Computed values

We ran harmonic transition-state theory on r2SCAN+rVV10//rev-vdW-DF2 on dissociation of adsorbed O2 into 2 adsorbed O on Ru(10-15) precovered with 1.2 2,4-dimethylpentadienyl per nm² (1.69 nm² cell, dmpd: 2,4-dimethylpentadienyl) (remark: the same calculation in rev-vdW-DF2 missed its lab check on clean surfaces' barriers; any barrier to entering the layer is left out) and found that its log10 of the reactive sticking coefficient at 300 °C, neglecting site blocking by the layer is 0.0.